DFT results

crystal	space group	theory	result
YWO4Br	C2/m	DFT-r2SCAN	absolute value of eQV_zz/h at the bromine nucleus 69.7 MHz; highest Br NQR frequency 35.6 MHz
tetragonal AlNiSc2	P4/mmm, #123	DFT-r2SCAN	absolute value of eQV_zz/h at the nickel nucleus 0.441 MHz; highest Ni NQR frequency 0.221 MHz; electric field gradient (EFG) Vzz at aluminum nuclei -0.68 ×10²¹ V/m²; electric field gradient asymmetry η at the aluminum nucleus 0.00; absolute value of eQV_zz/h at the aluminum nucleus 2.41 MHz; highest Al NQR frequency 0.722 MHz
trigonal BaCoO6Ru	P312, #149	r2SCAN+U	absolute value of eQV_zz/h at the cobalt nucleus 12.7 MHz; highest Co NQR frequency 2.73 MHz; electric field gradient (EFG) Vzz at ruthenium nuclei -9.42 ×10²¹ V/m²; electric field gradient asymmetry η at the ruthenium nucleus 0.00; absolute value of eQV_zz/h at the ruthenium nucleus 105 MHz; highest Ru NQR frequency 31.4 MHz
hexagonal CoCrGe	P6_3/mmc, #194	DFT-r2SCAN	absolute value of eQV_zz/h at the cobalt nucleus 21.5 MHz; highest Co NQR frequency 4.60 MHz; electric field gradient (EFG) Vzz at germanium nuclei 9.34 ×10²¹ V/m²; electric field gradient asymmetry η at the germanium nucleus 0.00; absolute value of eQV_zz/h at the germanium nucleus 44.3 MHz; highest Ge NQR frequency 7.38 MHz
tetragonal AsGeV	P4/nmm, #129	DFT-r2SCAN	absolute value of eQV_zz/h at the germanium nucleus 46.6 MHz; highest Ge NQR frequency 7.77 MHz; electric field gradient (EFG) Vzz at arsenic nuclei -3.39 ×10²¹ V/m²; electric field gradient asymmetry η at the arsenic nucleus 0.00; absolute value of eQV_zz/h at the arsenic nucleus 25.5 MHz; highest As NQR frequency 12.7 MHz
tetragonal La2MgPd	P4/mmm, #123	DFT-r2SCAN	absolute value of eQV_zz/h at the magnesium nucleus 1.88 MHz; highest Mg NQR frequency 0.563 MHz; electric field gradient (EFG) Vzz at palladium nuclei -3.18 ×10²¹ V/m²; electric field gradient asymmetry η at the palladium nucleus 0.00; absolute value of eQV_zz/h at the palladium nucleus 50.7 MHz; highest Pd NQR frequency 15.2 MHz
tetragonal CGe2Sc2V2	I4/mmm, #139	DFT-r2SCAN	absolute value of eQV_zz/h at the vanadium nucleus 13.8 MHz; highest V NQR frequency 2.94 MHz; electric field gradient (EFG) Vzz at germanium nuclei -2.77 ×10²¹ V/m²; electric field gradient asymmetry η at the germanium nucleus 0.01; absolute value of eQV_zz/h at the germanium nucleus 13.1 MHz; highest Ge NQR frequency 2.19 MHz
tetragonal AsCl12Cs4In	P4/mmm, #123	r2SCAN+rVV10	absolute value of eQV_zz/h at the indium nucleus 39.6 MHz; highest In NQR frequency 6.60 MHz; electric field gradient (EFG) Vzz at arsenic nuclei -1.11 ×10²¹ V/m²; electric field gradient asymmetry η at the arsenic nucleus 0.00; absolute value of eQV_zz/h at the arsenic nucleus 8.38 MHz; highest As NQR frequency 4.19 MHz